First-principles data

When KRbWCl6 (space group F-43m) is calculated with MS2 (remark: doubtful: it includes the strain energy of another functional's geometry), the ΔH_mix relative to Rb₂WCl₆ (Fm-3m) and K₂WCl₆ (Fm-3m) is 1.095 meV atom⁻¹.